Relaxed structures from a DFT study of P on C's site at the Si core of the basal 90° Shockley partial in SiC (P63mc)

They can include metastable forms and reference structures, such as a clean host or a free molecule. Learned potentials proposed many of the starting structures, and made any amorphous part.

The defect in the dipole's cell (C447PSi448, charge +1), relaxed in r2SCAN:
896
Lattice="19.5304 -20.1947 -1.4829 17.7455 20.1947 1.5496 0 0 12.3107" pbc="T T T"
C 7.013 -2.979 -0.085
Si 5.336 -2.251 -0.105
C 19.103 -17.967 -0.037
Si 20.901 -17.343 -0.037
C 15.689 -15.423 -0.016
C 20.982 -15.45 -0.012
Si 17.462 -14.8 -0.01
Si 22.774 -14.826 -0.005
C 17.499 -12.908 0.012
C 22.812 -12.921 0.022
Si 15.736 -12.276 0.013
Si 21.038 -12.286 0.02
Si 26.381 -12.314 0.044
C 10.432 -10.416 0.024
C 15.736 -10.397 0.033
C 21.048 -10.391 0.04
C 26.388 -10.396 0.048
Si 13.964 -9.78 0.033
Si 19.269 -9.76 0.041
Si 24.609 -9.746 0.047
C 8.651 -7.952 0.005
Si 10.423 -7.358 0.038
C 31.81 -5.309 0.026
Si 6.939 -4.852 -0.033
Si 28.173 -4.569 0.035
C 33.734 -2.801 -0.01
C 28.166 -2.597 0.001
Si 31.965 -2.14 -0.025
C 13.941 -7.902 0.052
C 19.248 -7.864 0.061
C 24.61 -7.829 0.064
C 29.969 -7.821 0.051
Si 15.696 -7.261 0.061
Si 21.019 -7.231 0.067
Si 26.391 -7.173 0.065
C 10.414 -5.51 0.062
C 15.644 -5.378 0.086
C 20.966 -5.34 0.089
C 26.379 -5.253 0.08
Si 12.14 -4.822 0.085
Si 17.391 -4.731 0.092
Si 22.734 -4.693 0.096
C 12.084 -2.937 0.133
C 17.277 -2.839 0.116
C 22.619 -2.799 0.126
Si 15.481 -2.225 0.126
Si 20.791 -2.189 0.12
Si 26.221 -2.072 0.132
C 20.576 -0.305 0.14
Si 18.771 0.317 0.13
Si 10.322 -2.41 0.157
C 15.255 -0.34 0.154
Si 13.428 0.272 0.199
Si 24.047 0.369 0.196
C 25.841 -0.218 0.301
C 9.898 -0.576 0.452
C 8.31 -0.559 1.1
C 29.62 -0.191 1.302
C 4.439 -2.873 1.446
Si 7.892 -2.392 1.441
Si 2.717 -2.208 1.448
C 2.933 -0.315 1.409
Si 4.761 0.294 1.363
Si 31.41 0.391 1.423
C 4.938 2.185 1.428
Si 6.776 2.767 1.437
Si 18.245 -17.33 1.504
C 23.655 -15.47 1.53
C 18.328 -15.44 1.525
Si 14.833 -14.775 1.527
Si 20.109 -14.811 1.53
C 14.857 -12.894 1.549
Si 7.772 -7.35 1.538
C 7.782 -5.495 1.52
C 30.997 -2.75 1.527
Si 34.669 -2.177 1.523
Si 29.205 -2.044 1.499
C 34.88 -0.286 1.487
Si 36.684 0.338 1.498
C 31.586 2.278 1.497
Si 33.36 2.885 1.51
Si 28.167 3.022 1.525
C 6.817 4.676 1.493
C 28.18 4.87 1.54
Si 29.949 5.452 1.538
C 12.201 9.781 1.55
Si 10.418 10.442 1.54
Si 15.78 10.412 1.519
C 15.802 12.316 1.524
C 21.108 12.285 1.532
Si 17.592 12.94 1.523
Si 22.88 12.89 1.534
Si 12.235 12.985 1.524
C 17.646 14.83 1.504
C 22.912 14.765 1.51
Si 14.094 15.501 1.498
Si 19.44 15.458 1.499
C 19.556 17.353 1.467
Si 17.813 18.003 1.467
C 20.15 -12.912 1.554
C 25.485 -12.945 1.576
Si 13.093 -12.272 1.551
Si 18.382 -12.283 1.555
Si 23.708 -12.294 1.566
C 13.089 -10.406 1.568
C 18.387 -10.394 1.575
C 23.72 -10.389 1.583
Si 11.316 -9.808 1.566
Si 16.612 -9.766 1.576
Si 21.937 -9.754 1.583
Si 27.271 -9.744 1.588
C 11.303 -7.946 1.577
C 16.587 -7.877 1.597
C 21.925 -7.851 1.602
C 27.288 -7.816 1.6
Si 13.055 -7.3 1.593
Si 18.35 -7.245 1.603
Si 23.701 -7.208 1.607
Si 29.067 -7.162 1.585
C 13.02 -5.427 1.62
C 18.294 -5.357 1.626
C 23.662 -5.31 1.628
C 29.088 -5.23 1.575
Si 9.545 -4.919 1.602
Si 14.752 -4.756 1.63
Si 20.052 -4.716 1.632
Si 25.44 -4.643 1.631
Si 30.917 -4.646 1.558
C 10.509 2.082 1.649
C 15.941 2.193 1.649
C 21.251 2.228 1.646
C 26.431 2.39 1.638
Si 12.303 2.761 1.648
Si 17.704 2.829 1.64
Si 22.989 2.875 1.645
C 12.236 4.668 1.604
C 17.617 4.722 1.611
C 22.924 4.76 1.61
Si 8.622 5.285 1.56
Si 14.019 5.322 1.6
Si 19.384 5.361 1.607
Si 24.667 5.43 1.596
C 8.63 7.218 1.553
C 13.99 7.235 1.578
C 19.343 7.257 1.583
C 24.647 7.3 1.577
C 29.956 7.32 1.558
Si 12.2 7.863 1.569
Si 17.565 7.878 1.576
Si 22.877 7.893 1.578
Si 28.183 7.921 1.562
C 17.558 9.774 1.553
C 22.869 9.766 1.56
Si 21.109 10.399 1.551
Si 26.403 10.38 1.566
C 9.559 -3.089 1.666
C 14.651 -2.864 1.663
C 19.933 -2.823 1.656
C 25.349 -2.744 1.669
Si 12.868 -2.266 1.682
Si 18.125 -2.207 1.656
Si 23.484 -2.157 1.669
C 17.921 -0.321 1.67
C 23.219 -0.279 1.721
Si 16.108 0.299 1.682
Si 21.419 0.336 1.683
C 12.577 -0.382 1.764
Si 10.705 0.181 1.892
Si 26.623 0.545 1.883
Si 7.493 0.206 2.747
Si 28.831 0.552 2.806
C 5.621 -0.358 2.874
C 19.103 -17.967 3.041
Si 20.901 -17.343 3.041
Si 6.939 -4.852 3.044
C 7.013 -2.979 2.993
Si 5.336 -2.251 2.973
C 32.237 -0.258 2.976
Si 2.075 0.325 2.957
Si 34.036 0.355 3.02
C 7.684 2.104 2.967
C 2.241 2.215 2.98
C 34.205 2.243 3.046
C 29.008 2.397 3.042
Si 4.055 2.828 2.975
Si 30.767 2.946 3.043
Si 5.927 5.332 3.033
C 14.881 9.773 3.048
Si 14.916 12.977 3.045
C 20.294 14.813 3.043
C 14.974 14.859 3.039
Si 22.077 15.426 3.039
Si 16.782 15.479 3.036
C 16.896 17.371 3.012
C 15.689 -15.423 3.062
C 20.983 -15.45 3.065
Si 17.462 -14.8 3.068
Si 22.774 -14.826 3.073
C 17.499 -12.908 3.09
C 22.813 -12.921 3.1
Si 15.736 -12.276 3.091
Si 21.039 -12.286 3.098
Si 26.381 -12.314 3.123
C 10.431 -10.416 3.101
C 15.736 -10.397 3.111
C 21.049 -10.391 3.118
C 26.39 -10.395 3.128
Si 13.964 -9.78 3.111
Si 19.269 -9.76 3.118
Si 24.61 -9.746 3.126
C 8.65 -7.952 3.083
C 13.941 -7.902 3.129
C 19.248 -7.864 3.139
C 24.61 -7.829 3.142
C 29.961 -7.819 3.125
Si 10.423 -7.358 3.115
Si 15.696 -7.261 3.139
Si 21.019 -7.231 3.144
Si 26.391 -7.174 3.143
C 10.413 -5.509 3.139
C 31.806 -5.3 3.1
Si 28.173 -4.569 3.113
C 33.736 -2.805 3.069
C 28.167 -2.598 3.078
Si 31.965 -2.142 3.053
Si 9.541 2.687 3.139
C 9.524 4.624 3.117
C 14.939 4.691 3.141
C 20.28 4.735 3.15
C 25.547 4.832 3.136
C 30.812 4.818 3.071
Si 11.313 5.288 3.13
Si 16.713 5.339 3.143
Si 22.036 5.379 3.145
Si 27.302 5.467 3.09
C 11.303 7.217 3.108
C 16.673 7.246 3.12
C 22.002 7.265 3.121
C 27.297 7.327 3.1
Si 9.518 7.863 3.091
Si 14.889 7.86 3.105
Si 20.231 7.88 3.116
Si 25.524 7.912 3.112
C 9.512 9.788 3.07
C 20.233 9.766 3.09
C 25.516 9.773 3.106
Si 13.096 10.433 3.077
Si 18.483 10.408 3.07
Si 23.746 10.386 3.098
C 13.126 12.342 3.071
C 18.469 12.305 3.065
C 23.743 12.26 3.079
Si 20.248 12.926 3.065
C 15.644 -5.378 3.164
C 20.966 -5.34 3.166
C 26.38 -5.253 3.158
Si 12.14 -4.822 3.163
Si 17.391 -4.731 3.169
Si 22.734 -4.693 3.173
C 12.084 -2.937 3.211
C 17.277 -2.838 3.194
C 22.619 -2.799 3.204
Si 10.322 -2.411 3.234
Si 15.482 -2.225 3.203
Si 20.792 -2.19 3.198
Si 26.221 -2.073 3.21
C 15.255 -0.339 3.231
C 20.577 -0.306 3.217
Si 18.771 0.315 3.207
C 13.245 2.163 3.199
C 18.609 2.208 3.181
C 23.868 2.26 3.191
Si 15.022 2.8 3.18
Si 20.36 2.846 3.18
Si 25.571 2.97 3.175
Si 13.427 0.269 3.276
Si 24.047 0.369 3.274
C 25.841 -0.219 3.379
C 9.898 -0.577 3.528
C 8.31 -0.559 4.178
C 29.62 -0.191 4.38
Si 4.761 0.295 4.441
Si 15.898 10.494 4.428
C 4.439 -2.873 4.524
Si 7.892 -2.392 4.519
Si 2.718 -2.207 4.526
C 2.933 -0.314 4.487
Si 31.41 0.391 4.501
C 4.938 2.185 4.506
Si 6.776 2.767 4.515
C 19.558 17.357 4.545
Si 17.813 18.003 4.545
C 18.008 19.896 4.519
Si 18.245 -17.329 4.582
C 23.656 -15.47 4.608
C 18.328 -15.44 4.603
Si 14.833 -14.775 4.604
Si 20.109 -14.811 4.608
C 14.857 -12.894 4.626
C 20.15 -12.912 4.632
Si 13.093 -12.272 4.628
Si 18.382 -12.282 4.633
Si 23.708 -12.294 4.644
C 13.089 -10.406 4.645
Si 11.316 -9.807 4.643
Si 7.772 -7.35 4.615
C 7.782 -5.495 4.598
Si 30.916 -4.646 4.64
C 30.996 -2.751 4.606
Si 34.67 -2.176 4.601
Si 29.205 -2.044 4.577
C 34.88 -0.286 4.564
Si 36.684 0.339 4.576
C 31.586 2.277 4.574
Si 33.36 2.885 4.587
Si 28.166 3.022 4.602
C 6.818 4.676 4.571
C 28.179 4.87 4.618
Si 8.622 5.285 4.638
Si 29.949 5.452 4.615
C 8.631 7.219 4.632
C 13.973 7.188 4.629
C 29.955 7.32 4.636
Si 12.186 7.851 4.646
Si 17.571 7.868 4.646
Si 28.182 7.921 4.64
C 12.155 9.779 4.601
C 17.599 9.771 4.61
C 22.864 9.766 4.64
Si 10.381 10.443 4.6
Si 21.102 10.399 4.633
Si 26.402 10.38 4.643
C 21.104 12.286 4.611
C 15.818 12.354 4.581
Si 22.879 12.889 4.612
Si 12.221 13.006 4.592
Si 17.609 12.962 4.597
C 17.652 14.842 4.58
C 22.912 14.765 4.588
Si 14.096 15.497 4.578
Si 19.445 15.464 4.576
C 25.485 -12.945 4.654
C 18.387 -10.394 4.653
C 23.72 -10.389 4.661
Si 16.613 -9.766 4.654
Si 21.937 -9.754 4.661
Si 27.274 -9.744 4.672
C 11.303 -7.946 4.654
C 16.587 -7.876 4.674
C 21.925 -7.851 4.68
C 27.288 -7.816 4.679
Si 13.055 -7.3 4.67
Si 18.35 -7.244 4.681
Si 23.701 -7.208 4.685
Si 29.067 -7.162 4.667
C 13.02 -5.427 4.698
C 18.294 -5.357 4.704
C 23.663 -5.31 4.706
C 29.088 -5.231 4.654
Si 9.545 -4.919 4.679
Si 14.753 -4.756 4.707
Si 20.052 -4.716 4.71
Si 25.441 -4.643 4.709
C 9.559 -3.089 4.744
C 14.652 -2.863 4.74
C 19.933 -2.823 4.734
C 25.349 -2.744 4.746
Si 18.125 -2.207 4.734
Si 23.484 -2.157 4.747
C 17.921 -0.321 4.748
C 10.505 2.077 4.726
C 15.94 2.194 4.728
C 21.25 2.228 4.724
C 26.431 2.39 4.716
Si 12.297 2.751 4.725
Si 17.707 2.82 4.715
Si 22.989 2.875 4.723
C 12.226 4.654 4.68
C 17.623 4.709 4.683
C 22.923 4.76 4.689
Si 14.006 5.282 4.658
Si 19.388 5.357 4.684
Si 24.667 5.43 4.674
C 19.346 7.255 4.659
C 24.646 7.3 4.655
Si 22.875 7.893 4.657
Si 12.868 -2.266 4.76
C 12.577 -0.383 4.842
C 23.218 -0.279 4.799
Si 16.107 0.299 4.761
Si 21.419 0.336 4.76
Si 10.703 0.178 4.97
Si 26.623 0.545 4.961
Si 7.493 0.206 5.824
Si 28.831 0.552 5.883
C 5.621 -0.358 5.952
Si 2.075 0.325 6.035
C 7.684 2.104 6.045
C 19.103 -17.967 6.118
Si 20.901 -17.343 6.118
C 15.689 -15.423 6.139
C 20.983 -15.45 6.143
Si 17.462 -14.8 6.145
Si 6.939 -4.852 6.122
C 7.013 -2.979 6.071
C 33.736 -2.805 6.145
Si 5.336 -2.251 6.051
Si 31.965 -2.141 6.132
C 32.237 -0.258 6.054
Si 34.036 0.355 6.098
C 2.241 2.215 6.058
C 34.205 2.243 6.124
C 29.008 2.397 6.119
Si 4.055 2.828 6.053
Si 30.767 2.946 6.121
C 30.812 4.818 6.149
Si 5.927 5.333 6.111
C 18.46 12.312 6.147
C 13.093 12.371 6.147
Si 14.92 12.947 6.142
Si 20.245 12.926 6.145
C 14.975 14.839 6.122
C 20.294 14.813 6.121
Si 22.077 15.426 6.118
Si 16.782 15.476 6.117
C 16.895 17.369 6.09
Si 22.774 -14.826 6.151
C 17.499 -12.908 6.168
C 22.813 -12.921 6.177
Si 15.736 -12.276 6.169
Si 21.039 -12.286 6.175
Si 26.381 -12.314 6.201
C 10.431 -10.416 6.179
C 15.736 -10.397 6.188
C 21.049 -10.391 6.195
C 26.39 -10.395 6.209
Si 13.964 -9.78 6.188
Si 19.269 -9.76 6.196
Si 24.61 -9.746 6.205
C 8.65 -7.952 6.16
C 13.941 -7.902 6.207
C 19.248 -7.864 6.216
C 24.611 -7.829 6.221
C 29.961 -7.819 6.211
Si 10.423 -7.358 6.193
Si 15.696 -7.261 6.216
Si 21.019 -7.231 6.222
Si 26.391 -7.173 6.223
C 10.413 -5.509 6.217
C 15.644 -5.377 6.242
C 20.966 -5.34 6.244
C 26.38 -5.253 6.237
C 31.806 -5.299 6.186
Si 12.14 -4.822 6.241
Si 17.392 -4.731 6.247
Si 28.173 -4.569 6.192
C 28.167 -2.598 6.156
Si 9.541 2.686 6.217
C 9.524 4.623 6.196
C 14.935 4.704 6.227
C 20.279 4.734 6.229
C 25.547 4.832 6.213
Si 11.314 5.283 6.211
Si 16.738 5.305 6.224
Si 22.035 5.379 6.223
Si 27.302 5.467 6.168
C 11.305 7.215 6.188
C 16.706 7.203 6.2
C 21.999 7.267 6.2
C 27.297 7.327 6.177
Si 14.886 7.583 6.196
Si 9.518 7.864 6.172
Si 20.227 7.882 6.197
Si 25.524 7.912 6.19
P 14.877 9.746 6.17
C 9.522 9.792 6.161
C 20.215 9.769 6.176
C 25.516 9.773 6.183
Si 18.457 10.418 6.17
Si 23.746 10.386 6.176
Si 12.861 10.506 6.163
C 23.743 12.259 6.156
Si 22.734 -4.693 6.251
C 12.084 -2.937 6.289
C 17.277 -2.838 6.272
C 22.619 -2.799 6.281
Si 10.322 -2.412 6.312
Si 15.482 -2.226 6.281
Si 20.792 -2.19 6.276
Si 26.221 -2.073 6.288
C 15.255 -0.34 6.309
C 20.577 -0.306 6.295
Si 18.771 0.315 6.286
C 13.244 2.163 6.278
C 18.608 2.209 6.262
C 23.867 2.26 6.269
Si 15.02 2.801 6.262
Si 20.36 2.846 6.258
Si 25.571 2.97 6.253
Si 13.427 0.269 6.355
Si 24.047 0.369 6.352
C 25.841 -0.218 6.457
C 9.898 -0.578 6.607
C 8.31 -0.559 7.255
C 29.62 -0.191 7.457
Si 4.761 0.295 7.519
C 4.439 -2.873 7.602
Si 7.892 -2.392 7.597
Si 2.717 -2.208 7.605
C 2.933 -0.315 7.565
C 34.88 -0.286 7.642
Si 31.41 0.392 7.579
C 4.938 2.185 7.583
Si 6.776 2.767 7.593
C 6.818 4.676 7.649
C 19.558 17.357 7.623
Si 17.813 18.003 7.624
C 18.008 19.896 7.596
Si 18.245 -17.329 7.66
C 23.655 -15.47 7.685
C 18.328 -15.439 7.681
Si 14.833 -14.775 7.682
Si 20.109 -14.811 7.686
C 14.857 -12.894 7.704
C 20.15 -12.912 7.71
C 25.485 -12.945 7.733
Si 13.093 -12.272 7.706
Si 18.381 -12.282 7.71
Si 23.708 -12.294 7.722
C 13.089 -10.406 7.723
C 18.387 -10.394 7.73
C 23.72 -10.389 7.739
Si 11.316 -9.808 7.721
Si 16.612 -9.766 7.731
Si 21.937 -9.754 7.739
C 11.303 -7.946 7.732
Si 7.772 -7.35 7.693
Si 13.055 -7.3 7.748
Si 29.067 -7.162 7.749
C 7.782 -5.495 7.676
C 29.088 -5.229 7.733
Si 30.917 -4.646 7.723
C 30.996 -2.75 7.686
Si 34.669 -2.176 7.679
Si 29.205 -2.044 7.655
Si 36.684 0.338 7.653
C 31.586 2.278 7.652
Si 33.36 2.885 7.665
Si 28.166 3.022 7.68
C 28.179 4.87 7.695
Si 8.622 5.285 7.717
Si 29.949 5.452 7.693
C 8.631 7.22 7.711
C 19.346 7.255 7.742
C 24.646 7.3 7.733
C 29.955 7.32 7.714
Si 12.186 7.853 7.727
Si 17.571 7.868 7.745
Si 22.875 7.893 7.735
Si 28.182 7.921 7.717
C 12.156 9.78 7.732
C 17.599 9.771 7.737
C 22.864 9.766 7.717
Si 10.382 10.443 7.72
Si 21.102 10.399 7.712
Si 26.402 10.38 7.721
C 21.104 12.286 7.689
C 15.818 12.353 7.711
Si 22.879 12.889 7.69
Si 12.221 13.006 7.697
Si 17.608 12.962 7.689
C 17.652 14.842 7.661
C 22.912 14.765 7.666
Si 14.096 15.497 7.659
Si 19.445 15.464 7.655
Si 27.271 -9.744 7.756
C 16.587 -7.876 7.752
C 21.925 -7.851 7.758
C 27.288 -7.816 7.759
Si 18.35 -7.244 7.758
Si 23.701 -7.208 7.763
C 13.02 -5.427 7.775
C 18.294 -5.357 7.781
C 23.662 -5.31 7.783
Si 9.545 -4.919 7.758
Si 14.753 -4.756 7.785
Si 20.052 -4.716 7.787
Si 25.44 -4.643 7.787
C 9.559 -3.089 7.822
C 14.652 -2.863 7.818
C 19.933 -2.823 7.812
C 25.349 -2.744 7.824
Si 12.868 -2.266 7.838
Si 18.125 -2.207 7.812
Si 23.484 -2.157 7.825
C 17.921 -0.32 7.827
Si 16.107 0.299 7.839
Si 21.419 0.336 7.838
C 10.505 2.077 7.804
C 15.94 2.194 7.807
C 21.25 2.228 7.803
C 26.431 2.39 7.793
Si 12.297 2.751 7.805
Si 17.707 2.82 7.8
Si 22.989 2.875 7.801
C 12.226 4.654 7.762
C 17.623 4.709 7.775
C 22.923 4.76 7.766
Si 14.007 5.283 7.782
Si 19.388 5.357 7.766
Si 24.667 5.43 7.751
C 13.973 7.188 7.764
C 12.577 -0.382 7.92
C 23.218 -0.279 7.877
Si 15.896 10.494 7.908
Si 10.703 0.178 8.048
Si 26.623 0.546 8.038
Si 7.493 0.206 8.902
C 5.621 -0.359 9.029
Si 28.831 0.552 8.961
C 7.013 -2.979 9.148
Si 5.336 -2.252 9.129
C 32.237 -0.257 9.132
Si 2.075 0.325 9.112
C 7.684 2.104 9.123
C 2.241 2.215 9.135
Si 4.055 2.828 9.13
C 19.103 -17.966 9.196
Si 20.901 -17.343 9.196
C 15.689 -15.423 9.217
C 20.983 -15.45 9.221
Si 17.462 -14.8 9.223
Si 22.774 -14.826 9.228
C 17.499 -12.907 9.245
Si 15.736 -12.276 9.246
C 8.651 -7.952 9.238
Si 6.939 -4.852 9.2
C 33.734 -2.801 9.225
C 28.166 -2.597 9.234
Si 31.965 -2.139 9.21
Si 34.036 0.355 9.176
C 34.205 2.243 9.202
C 29.008 2.397 9.197
Si 30.767 2.946 9.198
C 30.812 4.818 9.226
Si 5.927 5.333 9.189
Si 27.302 5.467 9.245
C 13.126 12.342 9.223
C 18.469 12.304 9.229
C 23.743 12.26 9.234
Si 20.247 12.926 9.226
Si 14.915 12.977 9.239
C 20.294 14.812 9.199
C 14.974 14.86 9.205
Si 22.077 15.426 9.196
Si 16.782 15.479 9.198
C 16.896 17.371 9.169
C 22.812 -12.921 9.255
Si 21.038 -12.286 9.253
Si 26.381 -12.314 9.28
C 10.432 -10.416 9.256
C 15.736 -10.397 9.266
C 21.048 -10.391 9.273
C 26.387 -10.396 9.289
Si 13.964 -9.78 9.266
Si 19.269 -9.76 9.274
Si 24.609 -9.746 9.284
C 13.941 -7.902 9.285
C 19.248 -7.864 9.294
C 24.61 -7.829 9.299
C 29.969 -7.821 9.285
Si 10.423 -7.358 9.271
Si 15.696 -7.261 9.294
Si 21.019 -7.231 9.3
Si 26.391 -7.173 9.301
C 10.414 -5.509 9.295
C 15.644 -5.378 9.319
C 20.966 -5.34 9.322
C 26.379 -5.253 9.315
C 31.81 -5.309 9.261
Si 12.14 -4.822 9.318
Si 17.391 -4.731 9.325
Si 22.734 -4.693 9.329
Si 28.173 -4.569 9.27
C 17.277 -2.838 9.349
C 18.609 2.208 9.342
C 23.868 2.26 9.346
Si 9.541 2.687 9.295
Si 15.022 2.8 9.345
Si 20.36 2.846 9.337
Si 25.571 2.97 9.33
C 9.524 4.624 9.275
C 14.939 4.692 9.313
C 20.28 4.735 9.309
C 25.547 4.832 9.291
Si 11.313 5.288 9.292
Si 16.713 5.34 9.304
Si 22.036 5.379 9.302
C 11.303 7.218 9.268
C 16.673 7.246 9.279
C 22.002 7.265 9.278
C 27.297 7.327 9.255
Si 9.519 7.864 9.254
Si 14.89 7.86 9.281
Si 20.231 7.88 9.278
Si 25.524 7.912 9.268
C 9.513 9.788 9.251
C 14.881 9.773 9.294
C 20.233 9.766 9.262
C 25.516 9.773 9.261
Si 13.095 10.433 9.251
Si 18.483 10.407 9.269
Si 23.746 10.386 9.254
C 12.085 -2.937 9.367
C 22.619 -2.799 9.359
Si 10.322 -2.411 9.39
Si 15.481 -2.225 9.359
Si 20.792 -2.19 9.354
Si 26.221 -2.072 9.366
C 15.255 -0.339 9.387
C 20.577 -0.306 9.373
Si 13.427 0.27 9.433
Si 18.771 0.315 9.365
Si 24.046 0.37 9.429
C 13.245 2.163 9.356
C 25.841 -0.218 9.534
C 9.898 -0.577 9.685
C 8.311 -0.559 10.333
C 29.62 -0.191 10.535
C 2.933 -0.315 10.642
Si 4.761 0.294 10.596
Si 18.245 -17.329 10.737
C 4.439 -2.873 10.679
Si 7.892 -2.392 10.674
Si 2.716 -2.209 10.682
Si 29.205 -2.044 10.732
C 34.881 -0.285 10.72
Si 36.684 0.339 10.731
Si 31.41 0.392 10.656
C 4.938 2.185 10.661
C 31.586 2.278 10.73
Si 6.776 2.767 10.671
Si 33.36 2.885 10.743
C 6.817 4.676 10.727
C 17.646 14.83 10.738
C 22.912 14.765 10.744
Si 14.094 15.501 10.739
Si 19.44 15.458 10.733
C 19.556 17.353 10.701
Si 17.813 18.003 10.702
C 18.008 19.896 10.674
C 23.655 -15.47 10.763
C 18.328 -15.44 10.758
Si 14.833 -14.775 10.76
Si 20.109 -14.811 10.763
C 14.857 -12.894 10.782
C 20.15 -12.912 10.787
C 25.483 -12.946 10.81
Si 13.093 -12.272 10.783
Si 18.381 -12.282 10.788
Si 23.707 -12.294 10.8
C 13.089 -10.406 10.801
C 18.387 -10.394 10.808
C 23.717 -10.389 10.816
Si 11.316 -9.808 10.799
Si 16.612 -9.766 10.809
Si 21.935 -9.754 10.816
Si 27.281 -9.745 10.827
C 11.303 -7.946 10.81
C 16.587 -7.877 10.83
C 21.924 -7.851 10.835
C 27.291 -7.816 10.835
Si 7.773 -7.35 10.771
Si 13.055 -7.3 10.826
Si 18.35 -7.245 10.836
Si 23.7 -7.208 10.84
Si 29.072 -7.164 10.822
C 7.782 -5.495 10.754
C 29.089 -5.231 10.81
Si 9.545 -4.919 10.835
Si 30.918 -4.651 10.796
C 30.996 -2.753 10.762
Si 34.67 -2.175 10.756
Si 28.167 3.022 10.757
C 12.236 4.668 10.838
C 17.617 4.722 10.846
C 22.924 4.76 10.845
C 28.18 4.87 10.773
Si 8.622 5.285 10.795
Si 14.019 5.322 10.84
Si 19.384 5.361 10.842
Si 24.667 5.43 10.829
Si 29.949 5.452 10.771
C 8.63 7.218 10.79
C 13.99 7.235 10.814
C 19.343 7.257 10.817
C 24.647 7.3 10.811
C 29.956 7.32 10.791
Si 12.199 7.863 10.804
Si 17.566 7.877 10.816
Si 22.877 7.893 10.813
Si 28.183 7.921 10.795
C 12.2 9.781 10.784
C 17.558 9.773 10.794
C 22.869 9.766 10.798
Si 10.418 10.442 10.78
Si 15.781 10.412 10.816
Si 21.109 10.399 10.794
Si 26.403 10.38 10.798
C 15.802 12.316 10.767
C 21.108 12.285 10.768
Si 17.592 12.94 10.763
Si 22.88 12.89 10.768
Si 12.235 12.985 10.764
C 13.02 -5.427 10.853
C 18.294 -5.357 10.859
C 23.662 -5.31 10.861
Si 14.752 -4.756 10.863
Si 20.052 -4.716 10.865
Si 25.44 -4.642 10.864
C 9.559 -3.089 10.9
C 14.652 -2.864 10.895
C 19.933 -2.823 10.89
C 25.348 -2.744 10.902
Si 12.868 -2.266 10.916
Si 18.125 -2.207 10.89
Si 23.484 -2.156 10.903
C 17.92 -0.321 10.904
Si 16.108 0.3 10.918
Si 21.419 0.336 10.916
C 10.509 2.082 10.882
C 15.941 2.194 10.886
C 21.251 2.228 10.88
C 26.431 2.39 10.871
Si 12.303 2.762 10.882
Si 17.704 2.829 10.875
Si 22.989 2.875 10.879
C 12.577 -0.382 10.998
C 23.218 -0.279 10.955
Si 10.705 0.181 11.125
Si 26.623 0.546 11.116
Si 7.493 0.206 11.98
Si 28.831 0.552 12.039
C 5.621 -0.358 12.107
C 32.237 -0.257 12.209
Si 2.074 0.325 12.189
C 7.685 2.105 12.2
C 2.24 2.215 12.213
Si 4.054 2.827 12.208
C 16.895 17.369 12.246
Si 34.036 0.355 12.253
C 34.205 2.243 12.279
C 29.008 2.397 12.274
Si 30.767 2.946 12.276
C 30.812 4.818 12.304
Si 5.926 5.332 12.267
Si 27.303 5.467 12.323
C 11.308 7.22 12.344
C 27.298 7.326 12.333
Si 9.524 7.865 12.328
Si 14.885 7.867 12.348
Si 25.525 7.912 12.345
C 9.53 9.79 12.316
C 14.877 9.769 12.326
C 20.218 9.768 12.332
C 25.519 9.772 12.339
Si 13.098 10.421 12.319
Si 18.453 10.407 12.325
Si 23.751 10.387 12.331
C 13.126 12.334 12.302
C 18.464 12.303 12.302
C 23.745 12.26 12.312
Si 20.243 12.923 12.301
Si 14.918 12.958 12.298
C 20.292 14.811 12.277
C 14.975 14.85 12.277
Si 22.075 15.425 12.273
Si 16.78 15.475 12.272
C 13.246 2.166 12.433
C 18.608 2.211 12.417
C 23.868 2.26 12.424
Si 9.543 2.689 12.372
Si 15.021 2.809 12.418
Si 20.36 2.848 12.414
Si 25.571 2.97 12.408
C 9.526 4.625 12.351
C 14.937 4.705 12.382
C 20.278 4.736 12.385
C 25.548 4.832 12.369
Si 11.317 5.293 12.366
Si 16.712 5.348 12.379
Si 22.035 5.38 12.379
C 16.672 7.251 12.354
C 22 7.267 12.355
Si 20.228 7.883 12.352
C 18.008 19.896 13.752
